Simulation summary

Calculations on ordered Ta0.75Nb0.25C [P4/mmm, tetragonal] with PET-OMat-S (machine-learned potential) yield a modulus of rigidity (Hill average) of 174.8 GPa, an E_VRH of 441.2 GPa, an elastic constant C11 of 532.0 GPa, an elastic constant C12 of 254.2 GPa, an elastic constant C13 of 142.1 GPa and an elastic constant C33 of 639.1 GPa.